r2SCAN+rVV10 predicts that CuAl2-type FeGe₂ (-0.8% uniaxial strain parallel to [001]) has an average DOS within approximately ±0.2 eV of the Fermi level of 0.391 states/eV per atom, a spin polarization P close to the Fermi level of -7.75 % and a max. atomic spin moment ms of 1.976 μB. Experimentally, unstrained FeGe2 (I4/mcm) has an ordered moment of 1 μB (for Fe, 4.2 K, approximate).
WC predicts that TiVW₆ (space group P4/mmm, no. 123) (remark: doubtful: the average over energy may be far from the value at the Fermi level itself, and can even change the other way) has an average DOS within approximately ±0.2 eV of the Fermi level of 0.561 states/eV per atom.
PBEsol+DMFT predicts that IrNbSi₂ (space group Pmc2₁, no. 26) has a long-time d-shell moment in the paramagnet (maximum over sites) of 0.083 μB, a max. d-shell μ_inst of 1.695 μB and a mass enhancement factor of 1.066.
r²SCAN predicts that CrAgTe4 (space group P2/m) (remark: not the ground state) has a net magnetic moment μ of 0.48 μB per atom.